DFT results

Task: estimate the r2SCAN shifted to the HSE06 gap result for BaZr4(AsO4)6 [R-3, #148].
Answer: onset of direct absorption at 1 per μm 6.50 eV, theoretical onset above band gap 0.03 eV, onset of direct absorption at 10 per μm 6.87 eV, direct absorption at 589 nm 0.00 per μm and efficiency of an ideal solar cell 0.5 μm thick by direct absorption 0.0 %

Q: What does r2SCAN+rVV10 give for Na3Ho2ScTe6 (sodium holmium scandium telluride) [C2/m, #12]?
A: The hole mass (along a) is 0.34 m_e, the hole mass (along b) is 0.34 m_e and the hole mass (normal to the ab plane) is 2.6 m_e.

Q: What does r2SCAN meta-GGA give for CaPt5P (calcium platinum phosphide) [P4/mmm, #123]?
A: The field gradient Vzz (Ca) is -0.16 ×10²¹ V/m², the field gradient's asymmetry (Ca) is 0.00, the quadrupole coupling size (Ca) is 0.161 MHz, the highest NQR line (Ca) is 0.034 MHz, the field gradient Vzz (P) is 1.35 ×10²¹ V/m² and the field gradient's asymmetry (P) is 0.00.

Q: What does r2SCAN meta-GGA give for CePd2In4 intermetallic [Pnma, #62]?
A: The states at the Fermi level is 0.38 per eV per atom.

Q: What does r2SCAN meta-GGA give for InTi4N3 [P63/mmc]?
A: The states at the Fermi level per eV per atom of its element (In 5s) is 0.003, the states at the Fermi level per eV per atom of its element (In 5p) is 0.027, the states at the Fermi level per eV per atom of its element (Ti 3d) is 0.42 and the states at the Fermi level per eV per atom of its element (N 2p) is 0.020.

Q: What does r2SCAN+rVV10 give for C22H22O4 [P-1, #2]?
A: The gap slope with pressure is -86.8 meV/GPa, the theoretical gap slope with log volume is 1.07 eV, the theoretical least direct gap slope with log volume is 0.54 eV and the hydrostatic bulk modulus is 12.3 GPa.

Task: estimate the r2SCAN meta-GGA result for Pt2Au intermetallic [P-3m1, #164].
Answer: interband ε2 (3 eV) 10 and interband ε2 (5 eV) 4.8

Task: estimate the r2SCAN meta-GGA result for zirconium titanate (ZrTiO4) [P21212, #18].
Answer: electron mass (along a) 3.0 m_e, electron mass (along b) 5.6 m_e and electron mass (along c) 17 m_e

Q: What does r2SCAN with spin–orbit coupling give for CuGaCr4Te8 [F-43m]?
A: The orbital moments (spins along a, Cu) is 0.002 μB and the orbital moments (spins along a, Cr) is 0.017 μB.

Task: estimate the r2SCAN+rVV10 result for HgGa2Se2S2 [C2, #5].
Answer: energy above hull 3 meV/atom, cohesive energy 3.26 eV/atom, density 5.57 g/cm³ and formation energy with spin-orbit coupling -0.638 eV/atom

Q: What does r2SCAN+rVV10 give for KAgY2Br8 (potassium silver yttrium bromide) [P2/m, #10]?
A: The nearest neighbours (Y–Br) is 2.74 Å, the nearest neighbours (Ag–Br) is 2.80 Å and the nearest neighbours (K–Br) is 3.09 Å.

Q: What does r2SCAN+rVV10 give for C10H13NO5 [P-1]?
A: The distance to the next valence band is 0.19 eV.

Q: What does r2SCAN+rVV10 give for Rb3TlTe2 (rubidium thallium telluride) [Ibam, #72]?
A: The energy above hull is 38 meV/atom, the cohesive energy is 2.60 eV/atom, the density is 4.61 g/cm³ and the formation energy with spin-orbit coupling is -0.942 eV/atom.

Task: estimate the r2SCAN meta-GGA result for DyNi3Al9 [R32].
Answer: bulk modulus 114 GPa

Q: What does r2SCAN meta-GGA give for Zr4Zn3In intermetallic [P4/mmm, #123]?
A: The permittivity at 633 nm (ε1) is 4.9 and the permittivity at 633 nm (ε2) is 24.

Task: estimate the r2SCAN+rVV10 result for KGeI2Cl [P21/m, #11].
Answer: band centre from the valence band top (filled shells, I 5p) -1.66 eV, electrons per atom (filled shells, Cl 3p) 5.4 and band centre from the valence band top (filled shells, Cl 3p) -2.72 eV